Simulation summary

Zr2VCo (Pnma), double counting: fixed, bands: r2scan, kelvin: 600
functional: r²SCAN+DMFT at 600 K with a fixed double counting
relative change in ρ at one-tenth of the assumed scattering rate: 60 %

Al2WO6 (#136), temperature: 300
functional: r²SCAN+U
κ_ph ∥ c (300 K, BTE, r2SCAN with Hubbard U): 14.43 W/m-K

CaRh3CuZn (#187)
functional: r²SCAN
crystallographic density D_x: 8.05 g/cm3
formation energy with respect to competing phases: 116 meV/atom
energy of cohesion: 4.22 eV/atom
electronic DOS g(E_F): 0.76 per eV per atom

MgMoO4 (#216)
functional: r²SCAN
ε_∞: 2.04
wavenumber of the lowest optical phonon at the Γ point: 40 cm^-1
ω_max(Γ) with LO–TO splitting: 1013 cm^-1